Computed values

* BaPt2In2 in I4/mmm: r2SCAN meta-GGA barium 5d density of states at the Fermi energy per eV per barium atom 0.33, platinum 5d density of states at the Fermi energy per eV per platinum atom 0.25, indium 5s density of states at the Fermi energy per eV per indium atom 0.10, indium 5p density of states at the Fermi energy per eV per indium atom 0.33
* C20H16Cd2N10O16 in P-1: r2SCAN+rVV10 electron effective mass m* (in-plane) 18 m_0, electron density-of-states effective mass 14 m_0, effective conduction band density of states (300 K) 1.3e+21 cm^-3, energy of the next conduction band above the lowest one 0.01 eV, effective hole mass 27 m_0, in-plane effective mass of holes 20 m_0